First-principles data

Q: What does r2SCAN meta-GGA give for lapieite (CuNiSbS3)?
A: The bulk modulus is 55 GPa.

Task: estimate the r2SCAN meta-GGA result for Ca2RhAu3Ge4 (P-4m2).
Answer: hyperbolic spectral bandwidth Δ(ħω) 0.00 eV and mean imaginary dielectric constant ε₂ due to interband transitions at wavelengths of 800 to 2500 nm 31